{"formula": "monoclinic ZrO2", "sg": "P21/c", "case": "Ta on Zr's site, with the pure elements as reservoirs", "xc": "hybrid DFT (HSE06)", "remark": "a lower state may be missing; a hybrid suits this metal reservoir poorly; not checked against measurements", "energy of defect formation with the Fermi level at the gap centre [eV]": 1.26, "ground-state defect charge for E_F − E_V = E_g/2 [e]": 1, "defect formation energy at the valence band maximum (q = +1) [eV]": -1.37, "defect formation energy at the valence band maximum (q = 0) [eV]": 3.26, "defect formation energy at the valence band maximum (q = -1) [eV]": 8.28}
{"formula": "monoclinic HfO2", "sg": "P21/c", "case": "Si on O's site, on the 4e site with 3 Hf + 1 O neighbours at a mean 2.19 Å, with the pure elements as reservoirs", "xc": "hybrid DFT (HSE06)", "remark": "not checked against measurements", "energy of defect formation with the Fermi level at the gap centre [eV]": 6.48, "ground-state defect charge for E_F − E_V = E_g/2 [e]": 4, "defect formation energy at the valence band maximum (q = +4) [eV]": -4.89, "defect formation energy at the valence band maximum (q = +2) [eV]": 1.81, "defect formation energy at the valence band maximum (q = 0) [eV]": 10.41, "defect formation energy at the valence band maximum (q = -2) [eV]": 19.93}
{"formula": "hexagonal MoTe2", "case": "In substitutional on Mo, chemical potentials referenced to the elemental phases", "xc": "rev-vdW-DF2 with HSE06 band edges", "remark": "not checked against measurements", "energy of defect formation with the Fermi level at the gap centre [eV]": 3.03, "ground-state defect charge for E_F − E_V = E_g/2 [e]": -1}
{"formula": "2H-MoS2", "sg": "P63/mmc", "case": "Pd substitutional on Mo, chemical potentials referenced to the elemental phases", "xc": "r²SCAN+rVV10 with HSE06 band edges", "remark": "a lower state may be missing; not checked against measurements", "energy of defect formation with the Fermi level at the gap centre [eV]": 5.12, "ground-state defect charge for E_F − E_V = E_g/2 [e]": -1}
{"formula": "3C-SiC", "case": "K substitutional on Si, chemical potentials referenced to the elemental phases", "xc": "rev-vdW-DF2 with HSE06 band edges", "remark": "not converged with the cell's size; not checked against measurements", "energy of defect formation with the Fermi level at the gap centre [eV]": 9.71, "ground-state defect charge for E_F − E_V = E_g/2 [e]": 0.00}
{"formula": "orthorhombic GeAsSe", "sg": "Pnna", "case": "Si interstitial, chemical potentials referenced to the elemental phases", "xc": "hybrid DFT (HSE06)", "remark": "a lower state may be missing; the guest may have taken a host atom's site; not checked against measurements", "energy of defect formation with the Fermi level at the gap centre [eV]": 2.22, "ground-state defect charge for E_F − E_V = E_g/2 [e]": 0.00, "defect formation energy at the valence band maximum (q = 0) [eV]": 2.22}
{"formula": "diamond cubic Si", "sg": "Fd-3m", "case": "interstitial Mo, with the pure elements as reservoirs", "xc": "hybrid DFT (HSE06)", "remark": "a lower state may be missing; a hybrid suits this metal reservoir poorly; not checked against measurements", "energy of defect formation with the Fermi level at the gap centre [eV]": 2.33, "ground-state defect charge for E_F − E_V = E_g/2 [e]": 0.00, "defect formation energy at the valence band maximum (q = +1) [eV]": 2.01, "defect formation energy at the valence band maximum (q = 0) [eV]": 2.33}
{"formula": "Pb2ZrTiO6", "sg": "R3m", "case": "Ce on Pb's site, on the 3a site with 9 O neighbours at a mean 2.77 Å, with the pure elements as reservoirs", "xc": "hybrid DFT (HSE06)", "remark": "a hybrid suits this metal reservoir poorly; not checked against measurements", "energy of defect formation with the Fermi level at the gap centre [eV]": -6.76, "ground-state defect charge for E_F − E_V = E_g/2 [e]": 1, "defect formation energy at the valence band maximum (q = +2) [eV]": -9.82, "defect formation energy at the valence band maximum (q = +1) [eV]": -8.72, "defect formation energy at the valence band maximum (q = 0) [eV]": -5.52}
{"formula": "cristobalite-like GeSe2", "sg": "I-42d", "case": "La substitutional on Ge, chemical potentials referenced to the elemental phases", "xc": "r²SCAN+rVV10 with HSE06 band edges", "remark": "not converged with the cell's size; not checked against measurements", "energy of defect formation with the Fermi level at the gap centre [eV]": -2.77, "ground-state defect charge for E_F − E_V = E_g/2 [e]": -1}
{"formula": "cubic CdS", "sg": "F-43m", "case": "Si interstitial, chemical potentials referenced to the elemental phases", "xc": "rev-vdW-DF2 with HSE06 band edges", "remark": "a lower state may be missing; the guest may have taken a host atom's site; not checked against measurements", "energy of defect formation with the Fermi level at the gap centre [eV]": 1.92, "ground-state defect charge for E_F − E_V = E_g/2 [e]": 2}
{"formula": "zinc-blende AlP", "sg": "F-43m", "case": "C substitutional on Al, chemical potentials referenced to the elemental phases", "xc": "hybrid DFT (HSE06)", "remark": "a lower state may be missing; not checked against measurements", "energy of defect formation with the Fermi level at the gap centre [eV]": 5.08, "ground-state defect charge for E_F − E_V = E_g/2 [e]": 1, "defect formation energy at the valence band maximum (q = +1) [eV]": 3.94, "defect formation energy at the valence band maximum (q = 0) [eV]": 5.71, "defect formation energy at the valence band maximum (q = -1) [eV]": 7.93}
{"formula": "zinc-blende Ge0.5Si0.5", "case": "Pb substitutional on Ge, chemical potentials referenced to the elemental phases", "xc": "r²SCAN with HSE06 band edges", "remark": "not checked against measurements", "energy of defect formation with the Fermi level at the gap centre [eV]": 1.28, "ground-state defect charge for E_F − E_V = E_g/2 [e]": 0.00}